Calculated properties

With r2SCAN, we obtain for aluminum (Al) in Fm-3m (pure shear stress on the (001) plane in the [110] direction) a d(Al–Al) (most elongated Al–Al bond, shear strain γ = 17.5%) of 3.053 Å. Calculations on the gas-phase dissociative electron attachment e⁻ + SnCl2(NEt2) → SnCl2 + NEt2⁻ with r2SCAN-D4//ωB97X-D3(BJ) (remark: not checked against measurements) yield a thermodynamic energy threshold E_thr at 0 K of 0.48 eV.